monoclinic Y3Co2Sn3 (C2/m, #12), (001) in-plane biaxial strain of -1.5% by r2SCAN meta-GGA -> longest Sn bond length in the first coordination shell 3.438 Å, strain component in the direction normal to (001) 1.131 %
Sn4Ge2Se3Te3 (P2/m), -0.5% biaxial strain in the (001) plane by r2SCAN meta-GGA -> longest Sn bond length in the first coordination shell 3.167 Å, strain component in the direction normal to (001) 0.469 %
monoclinic Sn3Pb3S2Te4 (Pm, #6), uniaxially strained by -0.5% along [100] by HSE06 hybrid DFT -> longest Sn bond length in the first coordination shell 3.526 Å
triclinic ZnSnGePAs (P1, #1), (001) in-plane biaxial strain of +1% by r2SCAN meta-GGA -> longest Sn bond length in the first coordination shell 2.696 Å, strain component in the direction normal to (001) -0.485 %
orthorhombic SrSn3Ti4O12 (Amm2, #38), uniaxially strained by -1% along [010] by r2SCAN meta-GGA -> longest Sn bond length in the first coordination shell 2.357 Å, mean transverse strain ε_trans 0.561 %
triclinic Cu2HgSnS2Se2 (P1, #1), at p = 2 GPa by r2SCAN meta-GGA -> longest Sn bond length in the first coordination shell 2.570 Å, dilatation ΔV/V -2.877 %
monoclinic Ni3Au3Sn2 (Pm, #6), (001) in-plane biaxial strain of +0.8% by r2SCAN meta-GGA -> longest Sn bond length in the first coordination shell 3.184 Å, strain component in the direction normal to (001) -1.295 %
AuCu3Sn4 (C2/m), -0.8% biaxial strain in the (100) plane by r2SCAN meta-GGA -> longest Sn bond length in the first coordination shell 2.802 Å, strain component in the direction normal to (100) 0.570 %
orthorhombic Mn3Sn2 (Pnma, #62) by GGA-PBEsol -> longest Sn bond length in the first coordination shell 3.159 Å
monoclinic ordered Sn2Ge0.5Si0.5C (Pm, #6), at p = 2 GPa by r2SCAN meta-GGA -> longest Sn bond length in the first coordination shell 2.838 Å, dilatation ΔV/V -3.348 %
orthorhombic SnO (Cmce, #64), at p = 2 GPa by HSE06+D3 -> longest Sn bond length in the first coordination shell 2.390 Å, dilatation ΔV/V -6.871 %
orthorhombic La3Li2Sn2 (Immm, #71) by r2SCAN meta-GGA -> longest Sn bond length in the first coordination shell 2.735 Å
monoclinic Sn6H18F2N2Pd (C2/m, #12), at p = 3 GPa by r2SCAN+rVV10 -> longest Sn bond length in the first coordination shell 1.712 Å, dilatation ΔV/V -21.09 %
monoclinic Au3AgSn3 (Cm, #8), (100) in-plane biaxial strain of -0.5% by r2SCAN meta-GGA -> longest Sn bond length in the first coordination shell 3.196 Å, strain component in the direction normal to (100) 0.677 %